crystal & space group & system & functional & isomer shift against CaSnO3 or SnO2 (Sn) [mm/s] & quadrupole splitting (Sn) [mm/s] & field gradient Vzz (Sn) [×10²¹ V/m²] & field gradient's asymmetry (Sn) \\
\hline
Ni$_2$PrSn$_2$ & No. 139 & tin-119 Mössbauer spectra & r²SCAN & 1.71 & -1.11 & 13.3 & 0.00 \\
Br$_6$CsNaSn & No. 149 & tin-119 Mössbauer spectra & r2SCAN+rVV10 & 1.02 & 0.04 & -0.45 & 0.00 \\
Ca$_3$Sn$_2$ & No. 96 & tin-119 Mössbauer spectra & r²SCAN & 1.90 & -1.40 & 16.7 & 0.19 \\
Cu$_2$SiSnY$_2$ & No. 187 & tin-119 Mössbauer spectra & r²SCAN & 1.64 & -0.40 & 4.86 & 0.00 \\
La12SnGe4S28 & P1 & 119Sn Mössbauer spectrum & r²SCAN & 1.11 & -0.14 & 1.71 & 0.31 \\
Br$_6$NaScSn & No. 163 & tin-119 Mössbauer spectra & r2SCAN+rVV10 & 4.21 & -0.03 & 0.33 & 0.00 \\
Ag$_2$InS$_4$Sn & No. 31 & tin-119 Mössbauer spectra & r2SCAN+rVV10 & 2.44 & -0.19 & 2.27 & 0.09 \\
ZrIrSn & P-62c & 119Sn Mössbauer spectrum & r²SCAN & 1.45 & 0.48 & 4.97 & 0.99 \\
AlSnSrZn$_2$ & No. 107 & tin-119 Mössbauer spectra & r²SCAN & 1.84 & 0.05 & -0.54 & 0.00 \\
OSnZr$_3$ & No. 63 & tin-119 Mössbauer spectra & r²SCAN & 1.68 & 0.63 & -6.82 & 0.87 \\
Al$_4$Ni$_{15}$Sn & No. 123 & tin-119 Mössbauer spectra & r²SCAN & 1.43 & -0.23 & 2.74 & 0.00 \\
AsBa$_2$SbSn & No. 11 & tin-119 Mössbauer spectra & r2SCAN+rVV10 & 2.23 & 1.02 & -12.2 & 0.14 \\
CoSnTm & No. 62 & tin-119 Mössbauer spectra & r²SCAN & 1.60 & -0.52 & 6.09 & 0.46 \\
Ca$_2$In$_3$Pt$_2$Sn & No. 8 & tin-119 Mössbauer spectra & r²SCAN & 1.80 & -0.91 & 10.8 & 0.29 \\
Se$_2$SnY$_3$ & No. 15 & tin-119 Mössbauer spectra & r2SCAN+rVV10 & 1.87 & 0.10 & -1.15 & 0.48 \\
Y6SnTe5 & C2/m & 119Sn Mössbauer spectrum & r2SCAN+rVV10 & 1.83 & 0.02 & -0.19 & 0.50 \\
MgPd$_9$Sn$_2$ & No. 123 & tin-119 Mössbauer spectra & r²SCAN & 1.68 & 0.06 & -0.71 & 0.00 \\
C$_{18}$H$_{15}$ISn & No. 2 & tin-119 Mössbauer spectra & r2SCAN+rVV10 & 1.41 & -2.65 & 31.9 & 0.07 \\
LaScNi2Sn2 & P-3m1 & 119Sn Mössbauer spectrum & r²SCAN & 1.68 & -0.85 & 10.2 & 0.00 \\
MgSnTm & No. 139 & tin-119 Mössbauer spectra & r²SCAN & 1.81 & -0.54 & 6.48 & 0.00 \\
Ge$_4$La$_2$Pt$_3$Sn & No. 115 & tin-119 Mössbauer spectra & r²SCAN & 2.07 & 1.49 & -18.0 & 0.00 \\
O$_{12}$P$_3$Sn$_2$Tl & No. 167 & tin-119 Mössbauer spectra & r²SCAN & -0.37 & 0.13 & -1.51 & 0.00 \\
CeCsSe$_4$Sn & No. 11 & tin-119 Mössbauer spectra & r2SCAN+rVV10 & 1.46 & 0.39 & -4.16 & 0.88 \\
Ba6AuSn2 & P21/c & 119Sn Mössbauer spectrum & r²SCAN & 2.01 & 0.55 & -6.27 & 0.57 \\
bct Sn & I4/mmm & 119Sn Mössbauer spectrum & r²SCAN & 2.88 & -0.11 & 1.38 & 0.00 \\
LaRh2SnP & P4/nmm & 119Sn Mössbauer spectrum & r²SCAN & 1.72 & 0.18 & -2.17 & 0.00 \\
Mg$_2$PdSn & No. 123 & tin-119 Mössbauer spectra & r²SCAN & 2.42 & 0.48 & -5.76 & 0.00 \\
Pd5SnSb & P4/mmm & 119Sn Mössbauer spectrum & r²SCAN & 1.57 & 0.17 & -2.08 & 0.00 \\
RhRu$_2$Sc$_4$Sn & No. 166 & tin-119 Mössbauer spectra & r²SCAN & 1.69 & 0.03 & -0.33 & 0.00 \\
NaSn(C$_2$O$_4$)F·H$_2$O & No. 2 & tin-119 Mössbauer spectra & r2SCAN+rVV10 & 3.22 & 2.15 & -25.8 & 0.18 \\
Co$_3$SnZr$_2$ & No. 194 & tin-119 Mössbauer spectra & r²SCAN & 1.41 & -0.06 & 0.73 & 0.00 \\
MnCoRuSn & F-43m & 119Sn Mössbauer spectrum & r²SCAN & 1.24 & -0.20 & 2.46 & 0.00 \\